Computed values

GaCrO3 in No. 161, transition: Curie by r²SCAN+U+rVV10 fit to orders → paramagnetic Curie temperature θp by total-energy mapping of magnetic orders 81 K, spin-wave bandwidth (total-energy mapping method) 31 meV, spin wave stiffness coefficient from exchange constants fitted to spin configurations 26 meV Å²
MnNbO4 in I41md, transition: Curie by r²SCAN+rVV10 fit to orders → paramagnetic Curie temperature θp by total-energy mapping of magnetic orders 160 K, spin-wave bandwidth (total-energy mapping method) 45 meV, spin wave stiffness coefficient from exchange constants fitted to spin configurations 20 meV Å² [measured: MnNbO4 (rutile, P42/mnm): Curie-Weiss temperature = -60 K (fit 78 to 295 K, magnetic susceptibility)]